Calculated properties

crystal & system & method & partial charge on Ni from IAO population analysis [e] & C2H3N3 ligand charge (IAO) [e] & C2H2N3 ligand charge (IAO) [e] & mean IAO charge of the aqua ligands [e] & most positive IAO partial charge among the hydrogen atoms [e] & net spin population (α − β) on Ni \\
\hline
aqueous [Ni(C2H2N3)(C2H3N3)(H2O)4]⁺ & octahedral, triplet, ligand bound by 2 ring N, protonated at ring N; ligand, in any protonation state: 1,2,4-triazole & ωB97M-V/SMD//B3LYP-D4 with no outer waters & 1.36 & 0.18 & -0.75 & 0.05 & 0.431 & 1.75 \\